With HSE06 (relaxed in HSE06), we obtain for interstitial O in amorphous InGaZnO4 (at a site where it rests at charge 0 as a peroxide ion, with O bonded to In at 2.15 Å, Ga at 2.20 Å, In at 2.30 Å, and O bonded to Ga at 1.95 Å, Zn at 2.13 Å) (remark: a learned potential made the glass; not checked against measurements, and a related check on crystals missed; one site in one model; includes a lasting rearrangement of the glass) an effective Hubbard correlation energy U of the defect of -1.39 eV.
Calculations on a near-interface oxygen vacancy at SiO2/4H-SiC(11-20) (layer: amorphous SiO2, distance from interface 1: 2.0 Å, bonded atoms: 2 Si) with DFT-HSE06 (remark: one site in one model; this method missed its lab check) yield a defect effective U parameter centered on charge state +1 of -0.10 eV.